First-principles data

amorphous In-Ga-Zn oxide (In:Ga:Zn = 2:1:2), O atom (bonded to 3 In; 2.75 Å from the defect) at an O vacancy holding two H (charge 0; as two H on metals; the missing O was bonded to 3 In and 1 Ga; nearest metals Ga at 1.9 Å, In at 2.3 Å, In at 2.6 Å, In at 2.6 Å and Ga at 3.3 Å) by r2SCAN meta-GGA (remark: not checked against measurements; a learned potential made the glass; with the core hole its sign may differ) → O 1s XPS binding energy shift (initial-state approximation) referenced to the mean of all O sites in the defect-free film -0.22 eV, initial-state ΔBE(O 1s) vs. the same atom without the defect 0.24 eV
amorphous In-Ga-Zn-O (In:Ga:Zn = 3:1:2), O atom (bonded to 3 In and 1 Ga; to 2 In and 2 Ga without the defect; 3.56 Å from the defect) at interstitial H (charge -1; as H on metal; nearest metals Zn at 1.7 Å, Zn at 1.7 Å, In at 3.0 Å, In at 3.2 Å and Ga at 3.3 Å) by r2SCAN meta-GGA (remark: not checked against measurements; a learned potential made the glass; the structure isn't a minimum in HSE06; usually not the lowest form at this charge; includes a lasting rearrangement of the glass; without the cell's charged background, about 0.2 eV higher per unit of positive charge; with the core hole its sign may differ) → O 1s XPS binding energy shift (initial-state approximation) referenced to the mean of all O sites in the defect-free film -0.17 eV, initial-state ΔBE(O 1s) vs. the same atom without the defect -0.28 eV
amorphous In-Ga-Zn-O (In:Ga:Zn = 2:3:1), O atom (bonded to 3 In; 3.10 Å from the defect) at interstitial H (charge -1; as H on metal; nearest metals Ga at 1.6 Å, In at 2.2 Å, Ga at 3.0 Å, Zn at 3.0 Å and Ga at 3.3 Å) by r2SCAN meta-GGA (remark: not checked against measurements; a learned potential made the glass; usually not the lowest form at this charge; includes a lasting rearrangement of the glass; without the cell's charged background, about 0.2 eV higher per unit of positive charge; with the core hole its sign may differ) → O 1s XPS binding energy shift (initial-state approximation) referenced to the mean of all O sites in the defect-free film -0.26 eV, initial-state ΔBE(O 1s) vs. the same atom without the defect 0.13 eV
amorphous InGaZnO4 (cooled at 3 K/ps), O atom (bonded to 2 In, 1 Ga and 1 Zn; 3.13 Å from the defect) at an O vacancy (charge +2; the missing O was bonded to 2 Ga and 2 Zn; nearest metals Ga at 2.1 Å, Zn at 2.2 Å, Zn at 2.3 Å, Ga at 2.3 Å and In at 3.4 Å) by r2SCAN meta-GGA (remark: not checked against measurements; a learned potential made the glass; without the cell's charged background, about 0.2 eV higher per unit of positive charge; with the core hole its sign may differ) → O 1s XPS binding energy shift (initial-state approximation) referenced to the mean of all O sites in the defect-free film 0.77 eV, initial-state ΔBE(O 1s) vs. the same atom without the defect 0.46 eV
amorphous In-Zn mixed oxide with a molar In-to-Zn ratio of 1:2, O atom (neighbours Zn at 2.00 Å (which has 4 O), In at 2.09 Å (5 O), In at 2.21 Å (6 O), Zn at 2.33 Å (5 O)), defect-free, quenched sample 1 by r2SCAN meta-GGA (remark: not checked against measurements; a learned potential made the glass) → O 1s XPS binding energy shift (initial-state approximation) referenced to the mean of all O sites in the defect-free film -0.23 eV
amorphous In-Ga-Zn-O (In:Ga:Zn = 1:4:1), O atom (bonded to 1 In and 2 Ga; 3.23 Å from the defect) at an O vacancy (charge +2; the missing O was bonded to 1 In and 2 Ga; nearest metals Ga at 2.1 Å, Ga at 2.3 Å, Ga at 2.5 Å, In at 2.9 Å and Ga at 2.9 Å) by r2SCAN meta-GGA (remark: not checked against measurements; a learned potential made the glass; without the cell's charged background, about 0.2 eV higher per unit of positive charge; with the core hole its sign may differ) → O 1s XPS binding energy shift (initial-state approximation) referenced to the mean of all O sites in the defect-free film 0.30 eV, initial-state ΔBE(O 1s) vs. the same atom without the defect -0.16 eV
amorphous In-Ga-Zn oxide (In:Ga:Zn = 5:1:3), O atom (bonded to 3 In and 1 Zn; 2.57 Å from the defect) at an O vacancy (charge +2; the missing O was bonded to 3 In and 1 Ga; nearest metals In at 2.3 Å, In at 2.3 Å, Ga at 2.5 Å, In at 2.6 Å and In at 3.4 Å) by r2SCAN meta-GGA (remark: not checked against measurements; a learned potential made the glass; without the cell's charged background, about 0.2 eV higher per unit of positive charge; with the core hole its sign may differ) → O 1s XPS binding energy shift (initial-state approximation) referenced to the mean of all O sites in the defect-free film 0.18 eV, initial-state ΔBE(O 1s) vs. the same atom without the defect 0.25 eV
amorphous In-Ga-Zn-O (In:Ga:Zn = 10:1:1), O atom (neighbours Zn at 1.94 Å (which has 4 O), Ga at 1.99 Å (5 O), In at 2.19 Å (6 O), In at 2.37 Å (6 O); 1.52 Å from the defect) at an O vacancy (charge +2; the missing O was bonded to 3 In and 1 Zn; nearest metals Zn at 2.1 Å, In at 2.2 Å, In at 2.3 Å, In at 2.3 Å and Ga at 3.4 Å) by r2SCAN meta-GGA (remark: not checked against measurements; a learned potential made the glass; without the cell's charged background, about 0.2 eV higher per unit of positive charge; with the core hole its sign may differ) → O 1s XPS binding energy shift (initial-state approximation) referenced to the mean of all O sites in the defect-free film 0.36 eV, initial-state ΔBE(O 1s) vs. the same atom without the defect 0.84 eV
amorphous In-Ga-Zn-O (In:Ga:Zn = 3:2:1), O atom (bonded to 3 In and 1 Ga; 2.97 Å from the defect) at an O vacancy holding one H (charge +1; as H on metal; the missing O was bonded to 2 In and 2 Ga; nearest metals In at 2.0 Å, Ga at 2.3 Å, In at 2.3 Å, Ga at 2.4 Å and In at 2.9 Å) by r2SCAN meta-GGA (remark: not checked against measurements; a learned potential made the glass; without the cell's charged background, about 0.2 eV higher per unit of positive charge; with the core hole its sign may differ) → O 1s XPS binding energy shift (initial-state approximation) referenced to the mean of all O sites in the defect-free film 0.15 eV, initial-state ΔBE(O 1s) vs. the same atom without the defect -0.05 eV
amorphous In-Ga-Zn oxide (In:Ga:Zn = 1:1:4), O atom (bonded to 1 In and 3 Zn; 3.41 Å from the defect) at interstitial H (charge +1; as a hydroxyl; nearest metals Zn at 2.3 Å, Ga at 2.5 Å, Zn at 2.5 Å, In at 2.6 Å and Zn at 2.9 Å) by r2SCAN meta-GGA (remark: not checked against measurements; a learned potential made the glass; includes a lasting rearrangement of the glass; without the cell's charged background, about 0.2 eV higher per unit of positive charge; with the core hole its sign may differ) → O 1s XPS binding energy shift (initial-state approximation) referenced to the mean of all O sites in the defect-free film 0.27 eV, initial-state ΔBE(O 1s) vs. the same atom without the defect 0.11 eV
amorphous In-Ga-Zn-O (In:Ga:Zn = 4:2:3), O atom (bonded to 2 In and 1 Ga; 3.87 Å from the defect) at an O vacancy holding one H (charge +1; as H on metal; the missing O was bonded to 1 In, 1 Ga and 2 Zn; nearest metals Ga at 1.7 Å, Zn at 2.1 Å, In at 2.5 Å, Zn at 2.8 Å and Zn at 3.5 Å) by r2SCAN meta-GGA (remark: not checked against measurements; a learned potential made the glass; without the cell's charged background, about 0.2 eV higher per unit of positive charge; with the core hole its sign may differ) → O 1s XPS binding energy shift (initial-state approximation) referenced to the mean of all O sites in the defect-free film -0.42 eV, initial-state ΔBE(O 1s) vs. the same atom without the defect -0.23 eV
amorphous In-Ga-Zn-O (In:Ga:Zn = 2:2:1), O atom (bonded to 2 In and 2 Ga; to 1 In and 2 Ga without the defect; 3.87 Å from the defect) at interstitial H (charge +1; as a hydroxyl; nearest metals Zn at 2.4 Å, In at 2.6 Å, In at 2.7 Å, Zn at 2.8 Å and Ga at 2.9 Å) by r2SCAN meta-GGA (remark: not checked against measurements; a learned potential made the glass; without the cell's charged background, about 0.2 eV higher per unit of positive charge; with the core hole its sign may differ) → O 1s XPS binding energy shift (initial-state approximation) referenced to the mean of all O sites in the defect-free film 0.10 eV, initial-state ΔBE(O 1s) vs. the same atom without the defect 0.24 eV
amorphous In2O3, O atom (bonded to 3 In; to 4 In without the defect; 3.91 Å from the defect) at an O vacancy (charge +2; the missing O was bonded to 4 In; nearest metals In at 2.2 Å, In at 2.4 Å, In at 2.4 Å, In at 2.7 Å and In at 4.0 Å) by r2SCAN meta-GGA (remark: not checked against measurements; a learned potential made the glass; without the cell's charged background, about 0.2 eV higher per unit of positive charge; with the core hole its sign may differ) → O 1s XPS binding energy shift (initial-state approximation) referenced to the mean of all O sites in the defect-free film -0.03 eV, initial-state ΔBE(O 1s) vs. the same atom without the defect -0.40 eV
amorphous In-Ga mixed oxide with a molar In-to-Ga ratio of 1:5, O atom (bonded to 3 Ga; 3.13 Å from the defect) at interstitial H (charge +1; as a hydroxyl; nearest metals Ga at 2.3 Å, Ga at 2.4 Å, Ga at 2.5 Å, In at 3.1 Å and In at 3.2 Å) by r2SCAN meta-GGA (remark: not checked against measurements; a learned potential made the glass; without the cell's charged background, about 0.2 eV higher per unit of positive charge; with the core hole its sign may differ) → O 1s XPS binding energy shift (initial-state approximation) referenced to the mean of all O sites in the defect-free film 0.35 eV, initial-state ΔBE(O 1s) vs. the same atom without the defect 0.02 eV
amorphous In-Ga-Zn-O (In:Ga:Zn = 2:1:1), O atom (bonded to 1 In, 2 Ga and 1 Zn; to 2 Ga and 1 Zn without the defect; 3.22 Å from the defect) at an O vacancy holding two H (charge +2; as one H on metal and a hydroxyl; the missing O was bonded to 2 Ga and 1 Zn; nearest metals Ga at 1.8 Å, Ga at 1.9 Å, Zn at 2.1 Å, Ga at 2.5 Å and Ga at 3.7 Å) by r2SCAN meta-GGA (remark: not checked against measurements; a learned potential made the glass; without the cell's charged background, about 0.2 eV higher per unit of positive charge; with the core hole its sign may differ) → O 1s XPS binding energy shift (initial-state approximation) referenced to the mean of all O sites in the defect-free film 0.90 eV, initial-state ΔBE(O 1s) vs. the same atom without the defect 0.15 eV
amorphous In-Ga-Zn-O (In:Ga:Zn = 1:2:1), O atom (bonded to 1 In, 1 Ga and 2 Zn; to 1 In, 1 Ga and 1 Zn without the defect; 2.83 Å from the defect) at an O vacancy holding one H (charge -1; as H on metal; the missing O was bonded to 3 In and 1 Ga; nearest metals Ga at 2.3 Å, In at 2.3 Å, In at 2.4 Å, In at 2.5 Å and Zn at 3.1 Å) by r2SCAN meta-GGA (remark: not checked against measurements; a learned potential made the glass; it may ionize in a larger cell; metals trap two of the electrons, and in HSE06 such forms are almost never as stable as charge +1; includes a lasting rearrangement of the glass; without the cell's charged background, about 0.2 eV higher per unit of positive charge; with the core hole its sign may differ) → O 1s XPS binding energy shift (initial-state approximation) referenced to the mean of all O sites in the defect-free film -0.04 eV, initial-state ΔBE(O 1s) vs. the same atom without the defect 0.35 eV